Computed values

When trigonal ordered Mg0.5Cd0.5Se0.5S0.5 (P3m1) is calculated with r²SCAN+rVV10, the 1D u_rms(Mg) at 0 K is 0.061 Å, the 1D u_rms(Cd) at 0 K is 0.047 Å, the 1D u_rms(Se) at 0 K is 0.046 Å and the 1D u_rms(S) at 0 K is 0.055 Å.

We ran r²SCAN+U on CaTi2O4 (Cmcm) and found that its 1D u_rms(Ca) at 0 K is 0.045 Å, its 1D u_rms(Ti) at 0 K is 0.039 Å and its 1D u_rms(O) at 0 K is 0.053 Å.

We ran r²SCAN+rVV10 on orthorhombic CuInSTe (I212121) and found that its 1D u_rms(Cu) at 0 K is 0.055 Å, its 1D u_rms(In) at 0 K is 0.042 Å, its 1D u_rms(Te) at 0 K is 0.040 Å and its 1D u_rms(S) at 0 K is 0.052 Å.

When rhombohedral Mn3RhS6 (R-3) is calculated with r²SCAN, the 1D u_rms(Mn) at 0 K is 0.046 Å, the 1D u_rms(Rh) at 0 K is 0.037 Å and the 1D u_rms(S) at 0 K is 0.053 Å.

When orthorhombic AsKLi2 (Pmmn) is calculated with r²SCAN, the 1D u_rms(K) at 0 K is 0.071 Å, the 1D u_rms(Li) at 0 K is 0.092 Å and the 1D u_rms(As) at 0 K is 0.049 Å.

When monoclinic C4H12Cl2FeO4 (P21/c) is calculated with r²SCAN+rVV10, the 1D u_rms(Fe) at 0 K is 0.051 Å, the 1D u_rms(H) at 0 K is 0.141 Å, the 1D u_rms(C) at 0 K is 0.070 Å, the 1D u_rms(O) at 0 K is 0.073 Å and the 1D u_rms(Cl) at 0 K is 0.064 Å.

We ran r²SCAN on rhombohedral CoNiSi4 (R-3m) and found that its 1D u_rms(Co) at 0 K is 0.036 Å, its 1D u_rms(Ni) at 0 K is 0.038 Å and its 1D u_rms(Si) at 0 K is 0.045 Å.

We ran r²SCAN on LiYbF4 (I41/a) and found that its 1D u_rms(Li) at 0 K is 0.082 Å, its 1D u_rms(Yb) at 0 K is 0.031 Å and its 1D u_rms(F) at 0 K is 0.061 Å.